Task: estimate the RPBE//rev-vdW-DF2 result for the reaction N2* → 2 N* on Si/Ti-terminated C54-TiSi2(131) (axes a < b < c).
Answer: activation barrier from the adsorbed reactant 0.86 eV and energy of the transition state relative to the gas-phase reactant 0.72 eV

Q: What does ωB97X-D3(BJ) give for gaseous Al(NEtMe)2⁻ (singlet, anion of: bis(ethylmethylamido)aluminium)?
A: The zero-point energy is 5.984 eV.

Q: What does LAK on r2SCAN geometries give for an O atom (bonded to 2 Ga and 1 Zn; 2.84 Å from the defect) at interstitial H (charge -1; as a hydroxyl; nearest metals Zn at 2.5 Å, In at 2.5 Å, Zn at 2.6 Å, Zn at 2.6 Å and In at 2.7 Å) in amorphous phase of In-Ga-Zn-O with 1:1:4 cation stoichiometry (remark: such values missed their lab check; a learned potential made the glass; it may ionize in a larger cell; metals trap two of the electrons, and in HSE06 such forms are almost never as stable as charge +1; includes a lasting rearrangement of the glass)?
A: The quadrupole coupling C_Q of ¹⁷O is 5.27 MHz.

Q: What does RPBE give for Cl substituting for Si at the coincidence interface of Si-terminated NiSi2(111) with Ti-terminated TiN(111) (A = 0.88 nm² per solute, coincidence lattice of 7:12 surface meshes, azimuthal rotation 10.9°, TiN strained by -2.8% and -2.8%) (remark: not checked against measurements; an idealized interface, with no sites tried inside the TiN)?
A: The segregation energy from a substitutional site in bulk NiSi2 (negative if bound) (most stable site) is -1.33 eV.